Q: What does DFT-HSE06 give for C$_{16}$H$_{13}$N$_{3}$O$_{5}$ (P2$_{1}$, No. 4)?
A: The theoretical least direct gap is 3.07 eV and the theoretical band gap with spin-orbit coupling is 3.07 eV.

Task: estimate the DFT-HSE06 result for Ce$_{2}$K$_{3}$S$_{6}$Sc (C2/m, No. 12).
Answer: theoretical least direct gap 2.83 eV

Task: estimate the DFT-HSE06 result for AtOY (P4/nmm, No. 129).
Answer: theoretical least direct gap 3.96 eV, theoretical band gap with spin-orbit coupling 2.86 eV and theoretical least direct gap with spin-orbit coupling 3.01 eV

Task: estimate the DFT-HSE06 result for Cs$_{3}$F$_{6}$Pd (P4/mnc, No. 128).
Answer: theoretical least direct gap 2.95 eV